ScMn<sub>2</sub>Ga<sub>5</sub> (#139) by r²SCAN => density 6.73 g/cm³, energy above competing phases 6 meV/atom, cohesive energy 3.45 eV/atom, states at Fermi level 0.30 per eV per atom